interface of InxGa1−xSb (x = 0.1875) with Al0.9375Ga0.0625As0.4375Sb0.5625, pseudomorphic on GaSb(001)
functional: HSE06 + spin-orbit coupling
band offset CBM(Al0.9375Ga0.0625As0.4375Sb0.5625) − CBM(In0.1875Ga0.8125Sb): 0.239 eV
band offset VBM(In0.1875Ga0.8125Sb) − VBM(Al0.9375Ga0.0625As0.4375Sb0.5625): 0.625 eV
computed E_g(In0.1875Ga0.8125Sb): 0.425 eV
computed E_g(Al0.9375Ga0.0625As0.4375Sb0.5625): 1.29 eV

hexagonal Mo2GaC(10-10) contact to cubic CaTe(100)
functional: r²SCAN+rVV10 with HSE06 band edges
remark: this method failed a lab check: a barrier's change between two metals on one substrate
Schottky barrier Φ_n: 0.978 eV
Schottky barrier Φ_p: 1.05 eV

δ-NbN(100)/zinc-blende ZnTe(100)
functional: r²SCAN+rVV10
shortest nearest-neighbour distance across the interface: 2.02 angstrom
interface dipole (ID): -0.747 eV

rhombohedral Ga2O3(01-12)/orthorhombic SrCaGe(001), coincidence cell 2
functional: r²SCAN+rVV10
work of separation per unit area: 1.56 J m⁻²
shortest nearest-neighbour distance across the interface: 2.29 angstrom
interface dipole (ID): 0.689 eV

CaBe2As2 (P-3m1)
functional: derived from HSE06 and from an estimate of the branch point (r²SCAN)
shifted branch point energy E_BP measured from the valence band edge: 0.128 eV

I-42m Ag2BaGeS4(001) on Cmce P(010)
functional: r²SCAN+rVV10 with HSE06 band edges
band offset VBM(Ag2BaGeS4) − VBM(P): -0.562 eV
band offset CBM(Ag2BaGeS4) − CBM(P): 0.672 eV

Fe5Ir3 (P4/mmm)
functional: DFT (r2SCAN)
first-stage gravimetric Al uptake capacity: 2.5 %

Ta(110)/BaO(001)
functional: r²SCAN+rVV10
vertical distance across the interface: 2.28 angstrom

single-layer antimonene/IrO2(110) interface
functional: r²SCAN+rVV10
remark: the sheet didn't stay whole
W_ad (unrelaxed): 2.45 J m⁻²
out-of-plane spacing between the 2D layer and the electrode: 1.49 angstrom
work function Φ of the contact: 5.98 eV
change in E_vac after adding the 2D layer: -1.75 eV

trigonal PtSe2(0001)/trigonal BaMg2P2(0001)
functional: r²SCAN+rVV10
remark: this method failed a lab check: work of separation
work of separation per unit area: 0.531 J m⁻²

Fm-3m Co2MnGa(100) on P63mc BeO(10-10)
functional: r²SCAN+rVV10
remark: this method failed a lab check: work of separation
work of separation per unit area: 1.33 J m⁻²

Si(110) with an YSi overlayer, with interfacial Pd
functional: r²SCAN with HSE06 band edges
remark: this method failed a lab check: a barrier's change on adding atoms
Schottky barrier Φ_n: 0.577 eV
Schottky barrier Φ_p: 0.542 eV